Simulation summary

| Crystal | Space group | Theory | Remark | Result |
|---|---|---|---|---|
| S6SeZn7 | R3m | PET-OMAD-S+D3(BJ) (machine-learned potential) | - | elastic constant C44 27.74 GPa; Poisson's ratio (Voigt–Reuss–Hill average) 0.320; longitudinal wave velocity of the polycrystalline aggregate 5.196 km s⁻¹; vt (polycrystal) 2.672 km s⁻¹; θD from elastic constants 333.4 K |
| Ca2O3Sr | P-3m1 | MACE-MPA-0+D3(BJ) (machine-learned potential) | - | elastic constant C44 75.02 GPa; Poisson's ratio (Voigt–Reuss–Hill average) 0.222; longitudinal wave velocity of the polycrystalline aggregate 7.101 km s⁻¹; vt (polycrystal) 4.247 km s⁻¹; θD from elastic constants 569.7 K |
| magnesium zirconium trioxide | R3c | PET-OMAD-S (machine-learned potential) | - | elastic constant C44 86.66 GPa; Poisson's ratio (Voigt–Reuss–Hill average) 0.274; longitudinal wave velocity of the polycrystalline aggregate 7.432 km s⁻¹; vt (polycrystal) 4.146 km s⁻¹; θD from elastic constants 610.4 K |
| Cs2F6RbRh | R-3 | r²SCAN | doubtful | elastic constant C44 26.07 GPa; highest phonon frequency at q = 0 for the cell used in the calculation 541.8 cm-1; energy of mixing ΔE_mix (reference states: Cs3RhF6 and Rb3RhF6, both in space group R-3) -28.90 meV atom⁻¹; Poisson's ratio (Voigt–Reuss–Hill average) 0.322; longitudinal wave velocity of the polycrystalline aggregate 3.533 km s⁻¹; vt (polycrystal) 1.809 km s⁻¹ |
| Cu2SiY | P63/mmc | PET-MAD-S 1.6 (machine-learned potential) | - | elastic constant C44 72.71 GPa; Poisson's ratio (Voigt–Reuss–Hill average) 0.246; longitudinal wave velocity of the polycrystalline aggregate 5.648 km s⁻¹; vt (polycrystal) 3.279 km s⁻¹; θD from elastic constants 426.0 K |
| ordered Mg0.5Cd0.25Zn0.25O | R3m | MACE-MPA-0 (machine-learned potential) | - | elastic constant C44 59.53 GPa; Poisson's ratio (Voigt–Reuss–Hill average) 0.301; longitudinal wave velocity of the polycrystalline aggregate 6.550 km s⁻¹; vt (polycrystal) 3.493 km s⁻¹; θD from elastic constants 526.6 K |
| BiHgP | R3m | r²SCAN | doubtful: it relaxed to a cell whose proportions differ from the given one's by over 8% | elastic constant C44 4.29 GPa; Poisson's ratio (Voigt–Reuss–Hill average) 0.320; longitudinal wave velocity of the polycrystalline aggregate 1.892 km s⁻¹; vt (polycrystal) 0.974 km s⁻¹; θD from elastic constants 104.1 K |
| SrMgNiGa | R3m | MACE-MPA-0 (machine-learned potential) | - | elastic constant C44 19.13 GPa; Poisson's ratio (Voigt–Reuss–Hill average) 0.286; longitudinal wave velocity of the polycrystalline aggregate 3.873 km s⁻¹; vt (polycrystal) 2.119 km s⁻¹; θD from elastic constants 243.7 K |
| Ca6ZrSe8 | Fm-3m | GGA-PBEsol | - | elastic constant C44 23.89 GPa; Poisson's ratio (Voigt–Reuss–Hill average) 0.231; longitudinal wave velocity of the polycrystalline aggregate 4.595 km s⁻¹; vt (polycrystal) 2.719 km s⁻¹; θD from elastic constants 301.5 K |
| InLaSrZn3 | P3m1 | MACE-MPA-0 (machine-learned potential) | - | elastic constant C44 21.87 GPa; Poisson's ratio (Voigt–Reuss–Hill average) 0.225; longitudinal wave velocity of the polycrystalline aggregate 3.452 km s⁻¹; vt (polycrystal) 2.057 km s⁻¹; θD from elastic constants 229.0 K |
| ordered HgSe0.25Te0.75 | I-42m | GGA-PBEsol | - | elastic constant C44 20.82 GPa; Poisson's ratio (Voigt–Reuss–Hill average) 0.356; longitudinal wave velocity of the polycrystalline aggregate 2.814 km s⁻¹; vt (polycrystal) 1.332 km s⁻¹; θD from elastic constants 139.1 K |
| ordered AlP0.25As0.5Sb0.25 | P-42m | PET-OMAD-S (machine-learned potential) | - | elastic constant C44 45.32 GPa; Poisson's ratio (Voigt–Reuss–Hill average) 0.275; Vickers hardness predicted by an empirical model 5.269 GPa; longitudinal wave velocity of the polycrystalline aggregate 5.588 km s⁻¹; vt (polycrystal) 3.114 km s⁻¹; θD from elastic constants 359.5 K |
| BaYZn | P4/mmm | PET-MAD-S 1.6 (machine-learned potential) | - | elastic constant C44 18.34 GPa; Poisson's ratio (Voigt–Reuss–Hill average) 0.243; longitudinal wave velocity of the polycrystalline aggregate 3.324 km s⁻¹; vt (polycrystal) 1.936 km s⁻¹; θD from elastic constants 199.4 K |
| AlAs2In2Sb | P3m1 | PET-MAD-S 1.6 (machine-learned potential) | - | elastic constant C44 24.42 GPa; Poisson's ratio (Voigt–Reuss–Hill average) 0.294; Vickers hardness predicted by an empirical model 3.961 GPa; longitudinal wave velocity of the polycrystalline aggregate 4.186 km s⁻¹; vt (polycrystal) 2.260 km s⁻¹; θD from elastic constants 246.0 K |
| Cd4SSeTe2 | R3m | GGA-PBEsol | - | elastic constant C44 12.60 GPa; Poisson's ratio (Voigt–Reuss–Hill average) 0.359; longitudinal wave velocity of the polycrystalline aggregate 3.435 km s⁻¹; vt (polycrystal) 1.610 km s⁻¹; θD from elastic constants 173.4 K |
| Cl3PSr3 | Pm-3m | GGA-PBEsol | - | elastic constant C44 16.15 GPa; Poisson's ratio (Voigt–Reuss–Hill average) 0.239; longitudinal wave velocity of the polycrystalline aggregate 4.675 km s⁻¹; vt (polycrystal) 2.739 km s⁻¹; θD from elastic constants 290.2 K |
| Cd5S5SeZn | P3m1 | PET-MAD-S 1.6 (machine-learned potential) | - | elastic constant C44 14.10 GPa; Poisson's ratio (Voigt–Reuss–Hill average) 0.372; longitudinal wave velocity of the polycrystalline aggregate 4.158 km s⁻¹; vt (polycrystal) 1.875 km s⁻¹; θD from elastic constants 215.6 K |
| AuCs3I2 | I4/mmm | PET-MAD-S 1.6+D3(BJ) (machine-learned potential) | - | elastic constant C44 2.19 GPa; Poisson's ratio (Voigt–Reuss–Hill average) 0.283; longitudinal wave velocity of the polycrystalline aggregate 1.952 km s⁻¹; vt (polycrystal) 1.073 km s⁻¹; θD from elastic constants 94.71 K |
| LiAlS2 | P-4m2 | PET-MAD-S 1.6+D3(BJ) (machine-learned potential) | - | elastic constant C44 28.06 GPa; Poisson's ratio (Voigt–Reuss–Hill average) 0.290; longitudinal wave velocity of the polycrystalline aggregate 6.457 km s⁻¹; vt (polycrystal) 3.512 km s⁻¹; θD from elastic constants 435.4 K |
| CCr2Sn | P63/mmc | SevenNet-0 (machine-learned potential) | - | elastic constant C44 45.23 GPa; Poisson's ratio (Voigt–Reuss–Hill average) 0.380; longitudinal wave velocity of the polycrystalline aggregate 5.257 km s⁻¹; vt (polycrystal) 2.312 km s⁻¹; θD from elastic constants 333.0 K |
| Ag2AuIn | I4/mmm | MACE-MPA-0 (machine-learned potential) | - | elastic constant C44 22.87 GPa; Poisson's ratio (Voigt–Reuss–Hill average) 0.396 |
| Ta2Ti3Ge | R-3m | MACE-MPA-0 (machine-learned potential) | - | elastic constant C44 65.43 GPa; Poisson's ratio (Voigt–Reuss–Hill average) 0.347; longitudinal wave velocity of the polycrystalline aggregate 4.356 km s⁻¹; vt (polycrystal) 2.107 km s⁻¹; θD from elastic constants 276.9 K |
| KCs4CuO2Se | P4/mmm | MACE-MPA-0 (machine-learned potential) | - | elastic constant C44 5.60 GPa; Poisson's ratio (Voigt–Reuss–Hill average) 0.322; longitudinal wave velocity of the polycrystalline aggregate 2.897 km s⁻¹; vt (polycrystal) 1.485 km s⁻¹; θD from elastic constants 151.1 K |
| AlIn5N6 | R3 | PET-OMAD-S (machine-learned potential) | - | elastic constant C44 52.88 GPa; Poisson's ratio (Voigt–Reuss–Hill average) 0.311; Vickers hardness predicted by an empirical model 9.113 GPa; longitudinal wave velocity of the polycrystalline aggregate 5.812 km s⁻¹; vt (polycrystal) 3.043 km s⁻¹; θD from elastic constants 415.1 K |
| CaCu2GeS4 | I-42m | PET-OMAD-S (machine-learned potential) | - | elastic constant C44 28.14 GPa; Poisson's ratio (Voigt–Reuss–Hill average) 0.361; longitudinal wave velocity of the polycrystalline aggregate 4.814 km s⁻¹; vt (polycrystal) 2.245 km s⁻¹; θD from elastic constants 278.2 K |
| As2BaCa2OSr | I4mm | MACE-MPA-0 (machine-learned potential) | - | elastic constant C44 23.72 GPa; Poisson's ratio (Voigt–Reuss–Hill average) 0.223; longitudinal wave velocity of the polycrystalline aggregate 4.428 km s⁻¹; vt (polycrystal) 2.643 km s⁻¹; θD from elastic constants 292.9 K |
| ordered CdSn0.5Si0.5As2 | I-4 | GGA-PBEsol | - | elastic constant C44 37.46 GPa; Poisson's ratio (Voigt–Reuss–Hill average) 0.302; longitudinal wave velocity of the polycrystalline aggregate 4.232 km s⁻¹; vt (polycrystal) 2.254 km s⁻¹; θD from elastic constants 253.9 K |
| ordered Cd0.4Hg0.4Zn0.2S | I-4m2 | Stillinger-Weber (force field) | - | elastic constant C44 24.34 GPa; Poisson's ratio (Voigt–Reuss–Hill average) 0.326; longitudinal wave velocity of the polycrystalline aggregate 4.201 km s⁻¹; vt (polycrystal) 2.135 km s⁻¹; θD from elastic constants 247.6 K |
| F6MgZn2 | P-31m | SevenNet-l3i5+D3(BJ) (machine-learned potential) | - | elastic constant C44 52.63 GPa; Poisson's ratio (Voigt–Reuss–Hill average) 0.315; longitudinal wave velocity of the polycrystalline aggregate 5.824 km s⁻¹; vt (polycrystal) 3.028 km s⁻¹; θD from elastic constants 447.7 K |
| Al3CCo8 | P422 | PET-OMat-S (machine-learned potential) | - | elastic constant C44 25.43 GPa; Poisson's ratio (Voigt–Reuss–Hill average) 0.409; longitudinal wave velocity of the polycrystalline aggregate 5.181 km s⁻¹; vt (polycrystal) 2.036 km s⁻¹; θD from elastic constants 305.4 K |
| La2NSnY | P4/mmm | PET-OMAD-S (machine-learned potential) | - | elastic constant C44 37.78 GPa; Poisson's ratio (Voigt–Reuss–Hill average) 0.345; longitudinal wave velocity of the polycrystalline aggregate 3.959 km s⁻¹; vt (polycrystal) 1.923 km s⁻¹; θD from elastic constants 221.5 K |
| AuMg3Pt2 | P4/mmm | PET-OMat-S (machine-learned potential) | - | elastic constant C44 65.88 GPa; Poisson's ratio (Voigt–Reuss–Hill average) 0.323; longitudinal wave velocity of the polycrystalline aggregate 3.869 km s⁻¹; vt (polycrystal) 1.978 km s⁻¹; θD from elastic constants 259.0 K |